First-principles data

Compound  System  Functional  Remark  Au 4f7/2 core-level binding energy relative to E<sub>F</sub> (calibrated against one experimental peak) [eV]  ΔE<sub>B</sub>(Au 4f7/2) relative to the substrate line [eV]
adsorbate-free Au(111)  surface Au atom (bonded to 9 Au, and to Mo of the adsorbate; 0.1 Å above the adsorbate-free surface's top heavy atom) beside the adsorbed product of the step MoO2Cl2 → MoO2Cl* + Cl*, θ = 0.86 nm⁻²  RPBE ΔSCF on r2SCAN+rVV10 geometries  its lab check passed, but had no case like this; the real surface's full reconstruction is left out; the product may have lower forms  83.97  0.03